First-principles data

Ru(0001) slab with an ordered (2×2) overlayer of O adatoms in threefold hcp positions (¼ monolayer), Cl atom (in Cl3Ti; bonded to Ti, and to Ru of the surface; one of 2 alike) of the adsorbed product of the step TiCl4 → TiCl3* + Cl*, 0.99 nm⁻² coverage | r2SCAN ΔSCF on r2SCAN+rVV10 geometries (remark: its lab check passed, but had no case like this; the product may have lower forms) | core-level Cl 2p3/2 binding energy (from the Fermi level, calibrated to one measured line) 198.17 eV
gaseous CrO2I2, name: diiododioxochromium | ωB97M-V//ωB97X-D3(BJ) | change in the anion's energy on relaxing from the neutral's geometry -0.39 eV
pseudomorphic Nb/Rh(110) | r2SCAN+rVV10 (remark: this method missed its lab check on wetting; the slab's magnetism may be an artefact) | energy per atom to add monolayer 1 from the unstrained bulk metal (negative if it wets) -0.73 eV | energy per atom to add monolayer 2 from the unstrained bulk metal 0.30 eV | energy per atom to add monolayer 3 from the unstrained bulk metal 0.22 eV | change in surface energy from the first monolayer, against the bulk metal -1.15 J/m² | binding energy per atom of the first monolayer against free atoms (positive if bound) 7.49 eV | energy per atom to bury the first monolayer under the substrate's top layer -0.68 eV
amorphous In-Ga-Zn-O (In:Ga:Zn = 4:1:1), O atom (bonded to 4 In; 3.05 Å from the defect) at an O vacancy (charge +2; the missing O was bonded to 3 In and 1 Ga; nearest metals In at 2.2 Å, Ga at 2.2 Å, In at 2.4 Å, In at 2.7 Å and Zn at 3.0 Å) | LAK on r2SCAN geometries (remark: such values missed their lab check; a learned potential made the glass; includes a lasting rearrangement of the glass) | quadrupole coupling C_Q of ¹⁷O 3.39 MHz
α-quartz SiO2, interstitial H atom next to C substituting for Si, charge +1, C1 symmetry, local vibrational mode: the 2nd highest of 6 | RPBE at r2SCAN's lattice (remark: its lab check passed, but had no case like this) | harmonic wavenumber 1482 cm-1
β-SiC, Ge substituting for C | DD-RSH-CAM | emission width at 300 K (electron capture at charge +1) 0.43 eV
wurtzite GaN (P6_3mc, No. 186), native N interstitial next to a native N interstitial, net charge 0 e | r²SCAN (remark: such values missed their lab check, which had only other elements) | initial-state Ga 2p binding-energy shift from the perfect crystal (one atom 3.3 Å from the defect's centre) -0.03 eV | initial-state Ga 2p binding-energy shift from the perfect crystal (one atom 4.3 Å from the defect's centre) -0.24 eV
amorphous HfO2 with 6.7 OH/nm², reaction O-H* + Ru(PhEt)(Et-chd) → O-Ru(Et-chd)(PhEt·H)* (Ru(PhEt)(Et-chd) = (1-ethyl-1,4-cyclohexadiene)(ethylbenzene)ruthenium), lateral cell area 1.19 nm², under 10 Pa of gas | transition-state theory on r2SCAN+rVV10 (remark: this method missed its lab check on sticking probabilities; a lower path may exist; crowded by its periodic images; one patch of a glass that a learned potential made; with estimated vibrations) | log10 of the prefactor of the reaction from the adsorbed state in s⁻¹ (250 °C) 12.2 | log10 of the rate constant of the reaction from the adsorbed state in s⁻¹ (250 °C) -6.2